formula; space group; theory; result
KNi₃GaS₂; No. 166; DFT (r2SCAN); V/N 19.8 Å^3/atom
CdIn₃Sb₄; No. 215; DFT (PBEsol); E_form -0.01 eV atom⁻¹